Simulation summary

Task: estimate the r2SCAN meta-GGA result for O on As's site next to interstitial H in zinc-blende AlAs (space group F-43m) (charge 0, Cs symmetry, atom: the defect's H, with 2 Al as neighbours) (remark: further local modes may be missing).
Answer: bond angle Al-H-Al 174 degrees